Within r²SCAN+rVV10 with HSE06 band edges, the RuAl (110)/InOF (101) contact (remark: this method failed a lab check: a barrier's change between two metals on one substrate) is found to have an n-type barrier height of -0.25 eV and a p-type barrier height of 3.40 eV. the CoSi (111)/Rb$_{2}$PbCl$_{6}$ (111) interface was studied in r²SCAN+rVV10 (remark: this method failed a lab check: work of separation), where its ideal work of separation (W$_{sep}$) equals 1.67 J/m². the interface between largely disordered Mg and HfSiO$_{4}$, with 4.5 O/nm² at the interface was studied in r2SCAN meta-GGA (remark: a learned potential made the glass), where its separated-electrode WF equals 3.494 eV. P21/c Bi2O3(010) on C2/c LuNbO4(010) was studied in r²SCAN+rVV10 with HSE06 band edges, where its valence band offset E$_{v}$(film) − E$_{v}$(substrate) equals 2.33 eV. a HfSe$_{3}$/PtTe$_{2}$ van der Waals heterostructure was studied in r²SCAN+rVV10 with HSE06 band edges (remark: unreliable, as it has next to no gap; this method failed a lab check: barrier for holes), where its valence band offset E$_{v}$(bottom layer) − E$_{v}$(top layer) equals 0.918 eV. Pm-3m LiTl(110) on R-3m MoB2(10-14) was studied in r²SCAN+rVV10, where its ideal work of separation (W$_{sep}$) equals 1.89 J/m², its shortest nearest-neighbour distance across the interface equals 2.21 Å and its contact potential difference Φ(film) − Φ(substrate) equals -1.22 eV. Within r²SCAN+rVV10, R-3m Pt3Te4(0001) on Pnnm RuAs2(010) is found to have a shortest nearest-neighbour distance across the interface of 2.70 Å and a dipole-induced potential shift at the interface of -0.14 eV. Within r2SCAN meta-GGA, the interface between Ag$_{3}$Zr and HfO$_{2}$ (remark: a learned potential made the glass; this method failed a lab check: effective work function on HfO₂) is found to have a gate electrode EWF of 3.726 eV.